{"formula": "B3As2Sb", "sg": "I-4m2", "case": "at 5 GPa", "xc": "PBE0", "computed lowest direct band-gap energy E_dir [eV]": 2.270}
{"formula": "Nb2Mo2CN3", "sg": "P3m1", "xc": "PET-MAD-S 1.6 (machine-learned potential)", "remark": "without LO-TO splitting", "highest-frequency Γ mode without LO–TO splitting [cm-1]": 649}